RbLaSiC4N8 [I-4], neutral N vacancy (3-fold site), 30-atom cell | optB86b-vdW | total spin magnetic moment of the cell: 1 Bohr magnetons | maximum local spin moment: 0.239 Bohr magnetons
Pb4Sn3Te7 [P-1], neutral Te vacancy (next to 2 Pb and 4 Sn), 28-atom cell, from the pure elements | SevenNet-l3i5 (machine-learned potential) | E_f: 1.44 eV
Ti3Pt2Zn [Pmma], Mg substituting for Ti (next to 6 Pt, 4 Ti and 2 Zn), 1 in 12 | HSE | DOS within ~0.4 eV of EF: 0.387 states/eV per atom | degree of spin polarisation around EF: 12.05 % | total spin magnetic moment of the cell: 7.253 Bohr magnetons | maximum local spin moment: 0.734 Bohr magnetons
Mn3Rh [Pm-3m], (111) surface, film 8.2 angstroms in thickness | r²SCAN | work function: 5.01 eV
CsAuF6 [R-3m], (11-20) surface, film 4.0 angstroms in thickness | HSE12 | electron affinity: 5.46 eV
Mn3Ge2 [R-3m], (10-11) surface, film 16.8 angstroms in thickness | PET-OMat-S (machine-learned potential) | surface energy σ: 1.47 J/m²
La2ScPd4Sb3 [C222], Y_La, sublattice concentration 1/6 | HSE | DOS within ~0.4 eV of EF: 0.366 states/eV per atom
Hf4TiW [Amm2] | HISS | computed bandgap energy: 0.00 eV
Hg2Zn3S4Se [I-4m2] | Stillinger-Weber (force field) | incompressibility: 78 GPa
beta-PbO2 [P42/mnm], Mg substituting for Pb, 12.5% Mg | AM05 | computed gap between the highest occupied and lowest unoccupied levels: 0.000 eV
IrRh2Pt [R-3m], (11-20) surface, film 6.8 angstroms in thickness | GGA-PBEsol | work function: 4.87 eV
tetragonal HfO2, (101) surface, film 14.6 angstroms in thickness | HSE | VBM depth below vacuum: 7.74 eV
Zr4Rh4SbAs3 [P-43m] | HSE | incompressibility: 163 GPa
TiMoCN [P-3m1], Nb substituting for Ti (next to 6 N), 1 in 8 | GGA-PBEsol | substitution energy E_sub: 1.07 eV
TiPt4Se8Te2 [P3m1], Cu_i^{0}, cell size N_atoms = 45 | r2SCAN+D3(BJ) | DOS within ~0.4 eV of EF: 0.326 states/eV per atom | degree of spin polarisation around EF: 20.85 % | total spin magnetic moment of the cell: 1.095 Bohr magnetons | maximum local spin moment: 0.380 Bohr magnetons
Ca5Ag [P4/mmm], (110) surface, film 10.6 angstroms in thickness | HSE | computed bandgap energy: 0.00 eV
Mg3MnO4 [I4/mmm], (100) surface, film 8.5 angstroms in thickness | HSE12 (remark: not the ground state) | net magnetization: 0.62 Bohr magnetons per atom
Au9AgIn2 [P4/mmm], In_i^{0}, vs. pure elements, 24 atoms/cell | GGA-PBEsol | E_f: 3.92 eV
La2AgCu3 [Fmmm] | N12 | DOS within ~0.4 eV of EF: 0.818 states/eV per atom
Mg2Al2Se5 [P-3m1], 2D form, 2-layer stack | HSE12s | electron affinity: 3.21 eV
Mg3CdZn4O8 [C2], In_Zn (site 1 of 3), sublattice concentration 1/8 | GGA-PBEsol | computed widest gap in the density of states around EF: 1.257 eV | computed gap between the highest occupied and lowest unoccupied levels: 0.000 eV
rutile SnO2 [P42/mnm], Se substituting for O, 1 in 16 | PBEsol+D3 | computed widest gap in the density of states around EF: 0.348 eV | computed gap between the highest occupied and lowest unoccupied levels: 0.348 eV [measured: undoped SnO2 (P42/mnm): band gap 3.6 eV (bulk)]
TaRh [Pmma] | r2SCAN+rVV10 | DOS within ~0.4 eV of EF: 0.781 states/eV per atom
Co5Ni2Al5 [C2], neutral Co-on-Ni antisite, 36-atom cell | GGA-PBEsol | mean outward displacement of first-shell atoms from the defect site: -0.003 Å | largest displacement magnitude among host-lattice atoms: 0.046 Å
KNaPdS2 [Cmc2_1] | HSE | computed direct band gap: 2.747 eV
Pt6Ga8Ge [R-3], Ni_Pt, sublattice concentration 1/12 | SG4 | DOS within ~0.4 eV of EF: 0.230 states/eV per atom
Nb2TiSiC4 [P3m1], Bi_Nb (site 2 of 2), sublattice concentration 1/8 | r2SCAN-L | DOS within ~0.4 eV of EF: 0.412 states/eV per atom
TiPd2Sn, (100) film, about 8 Å thick ({110} on the underlying tetragonal axes), with Rh for the outermost Pd | HISS (remark: doubtful) | work function: 4.10 eV
W2IrRh [I4/mmm], (100) surface, 9.7 Å film | GGA-PBEsol | DOS within ~0.2 eV of EF: 0.797 states/eV per atom
MgTl2SiSe4 [I-42m] | AM05 | V/N: 26.8 A^3/atom
RuCoAl [F-43m] | GGA-PBEsol | a: 5.654 Å
MgCdZn2O4 [Cmmm], F_O (next to 2 Cd, 2 Mg and 2 Zn), sublattice concentration 1/16 | r²SCAN | a: 6.257 Å | lattice parameter b: 8.832 Å | lattice parameter c: 3.088 Å | average distance from the dopant site to its 6 nearest neighbors: 2.304 Å | relative variation of the volume per atom: 2.001 %